Simulation summary

Sr2Ni3AuSb4 (C222)
functional: PBEsol+DMFT
largest lasting moment of a d shell in the paramagnet: 0.226 μB
largest instantaneous moment of a d shell: 0.979 μB

AcZn2PN4 (I-42m), arsenic on the nitrogen site (As_N), 1 out of 16
functional: HISS
calculated widest gap near the Fermi level: 3.275 eV
calculated gap between filled and empty levels: 3.275 eV